Sr2SbBr (R-3m) / DFT (LDA) (remark: doubtful: it includes the strain energy of another functional's geometry) / formation energy -1.58 eV/atom